Simulation summary

- Mg-Hf co-doped wurtzite AlN with 4.17% Mg and 4.17% Hf on the cation sites, zero stress, single Al44Mg2Hf2N48 SQS, lowest-energy unconstrained switching path found, 48 f.u. reversed: r2SCAN+rVV10 (remark: not checked against measurements) polarisation switching barrier 87.1 meV per formula unit
- wurtzite Al0.67Sc0.33N with 12.5% Y on the cation sublattice, zero stress, single Al26Sc16Y6N48 SQS, lowest-energy unconstrained switching path found, 48 f.u. reversed: GGA-PBEsol (remark: not checked against measurements) polarisation switching barrier 45.5 meV per formula unit
- polar Pca2₁ Hf0.5Zr0.5O2 with cation-site fractions of 12.5% Gd and 12.5% Nb, at zero stress, one Hf12Zr12Gd4Nb4O64 SQS realization, spatially uniform switching, roles of polar and spacer layers exchanged: HSE06 on r2SCAN+rVV10 geometries (remark: not checked against measurements) polarisation switching barrier 23.3 meV per formula unit
- wurtzite AlN with Zn on 8.33% of the cation sites and Hf on 8.33% of the cation sites, stress-free, one quasi-random Al40Zn4Hf4N48 cell, uniform polarization reversal through the layered hexagonal structure: HSE06 on r2SCAN+rVV10 geometries (remark: not checked against measurements) polarisation switching barrier 183.7 meV per formula unit
- Ti-alloyed polar Pca2₁ Hf0.5Zr0.5O2 with Ti on 6.25% of cation sites, (111) film under +2% biaxial strain, one quasirandom Hf15Zr15Ti2O64 supercell, lowest of the unconstrained polarization-reversal paths found, 32 f.u. reversed: HSE06 on r2SCAN+rVV10 geometries (remark: not checked against measurements) polarisation switching barrier 35.6 meV per formula unit
- polar orthorhombic (Pca21) ZrO2 with Ge on 3.12% of the cation sites, stress-free, one quasi-random Zr31GeO64 cell, uniform polarization reversal with oxygen crossing the cation planes, through Pbcm: HSE06 on r2SCAN+rVV10 geometries (remark: not checked against measurements) polarisation switching barrier 171.6 meV per formula unit
- Ge-alloyed polar Pca2₁ Hf0.5Zr0.5O2 with Ge on 6.25% of cation sites, (001) film under -3% biaxial strain, one quasirandom Hf15Zr15Ge2O64 supercell, lowest of the unconstrained polarization-reversal paths found, 32 f.u. reversed: r²SCAN (remark: not checked against measurements) polarisation switching barrier 21.0 meV per formula unit
- Mg-substituted polar orthorhombic Hf0.5Zr0.5O2 with Mg on 3.12% of cation sites and 1.56% of the O sites vacant to compensate it, (111) film under -2% biaxial strain, one quasirandom Zr16Hf15MgO63 supercell, lowest of the unconstrained polarization-reversal paths found, 32 f.u. reversed: GGA-PBEsol (remark: not checked against measurements) polarisation switching barrier 25.2 meV per formula unit